Calculated properties

FeLaO₂S (P4/mmm) was studied in DFT (PBE), where its formation energy equals -1.71 eV/atom.

Within vdW-DF-cx, GeSi₇W₄ (Amm2) (remark: doubtful: it includes the strain energy of another functional's geometry) is found to have a formation energy of -0.32 eV/atom.

Within r2SCAN meta-GGA, CNNbTi (P6̄m2) is found to have a formation energy of -1.10 eV/atom.

AlBaF₂GaO₃ (P6̄2c) was studied in SevenNet-l3i5 (machine-learned potential), where its formation energy equals -2.90 eV/atom.

Within DFT-LDA, CuLuS₃Sr (Cmcm) (remark: doubtful: it includes the strain energy of another functional's geometry) is found to have a formation energy of -1.81 eV/atom.

C₂N₃Nb₄V (Cm) was studied in DFT (PBE) (remark: doubtful: it includes the strain energy of another functional's geometry), where its formation energy equals -0.83 eV/atom.

InGaN2 (P3m1) (P3m1 order with 12% unlike pairs) was studied in DFT (PBE) (remark: doubtful: it includes the strain energy of another functional's geometry), where its formation energy equals -0.07 eV/atom.

Within vdW-DF-C09, Cu₂GaO₄Sc (P3̄m1) is found to have a formation energy of -2.01 eV/atom.

PdCoGeSi (Pmn21) was studied in PET-OMat-S (machine-learned potential), where its formation energy equals -0.37 eV/atom.

AgCuNiSn (R3m) was studied in r2SCAN meta-GGA, where its formation energy equals 0.10 eV/atom.

Cl₄HgMg (P4̄m2) was studied in PBE+D3(BJ), where its formation energy equals -1.26 eV/atom.

Ge₃V (Pm3̄n) was studied in PET-OMat-S (machine-learned potential), where its formation energy equals 0.18 eV/atom.

Within SevenNet-0 (machine-learned potential), GeO₄Si (P6₃mc) is found to have a formation energy of -2.19 eV/atom.

CdGeO₄Zn (Imma) was studied in DFT-LDA, where its formation energy equals -1.66 eV/atom.

SbNbAs2I2 (Imm2) was studied in DFT (PBEsol), where its formation energy equals -0.20 eV/atom.

Within SCAN, C₂MoW (R3̄m) (remark: doubtful: it includes the strain energy of another functional's geometry) is found to have a formation energy of 0.28 eV/atom.

AlTa (P3m1) was studied in r2SCAN meta-GGA, where its formation energy equals -0.04 eV/atom. Measurements on AlTa (phase not stated) find a formation enthalpy of -19.2 kcal/mol (298 K).

Within DFT (PBEsol), AlN₃Nb₂ (C2/m) is found to have a formation energy of -1.19 eV/atom.

Within PET-OMat-S (machine-learned potential), Co₃NiSi₈ (Cmmm) is found to have a formation energy of -0.44 eV/atom.

Within PET-OMat-S (machine-learned potential), Cd5STe4 (R3m) is found to have a formation energy of -0.47 eV/atom.

A freestanding sheet of HfS₂Se₂Ti was studied in SCAN (remark: doubtful: it includes the strain energy of another functional's geometry), where its formation energy equals -1.32 eV/atom.

Within DFT (PBE), rock-salt InN (Fm-3m) is found to have a formation energy of 0.12 eV/atom. When InN (wurtzite, P63mc) is measured, the formation enthalpy is -4.6 kcal/mol, or -0.0997 eV/atom (298 K).

Within PET-OMat-S (machine-learned potential), CGeSi₂ (R3m) is found to have a formation energy of 0.36 eV/atom.

Ga2TaNbN4 (P-6m2) (P-6m2 order with 20% unlike pairs) was studied in DFT-LDA (remark: doubtful: it includes the strain energy of another functional's geometry), where its formation energy equals -0.96 eV/atom.